{"formula": "CCHCHC adsorbed on W(110)", "xc": "rev-vdW-DF2", "closest C(ads)–W(surf) contact [Å]": 2.03, "longest intra-adsorbate C-C bond length [Å]": 1.45, "maximum C–H bond distance in the adsorbate [Å]": 1.10}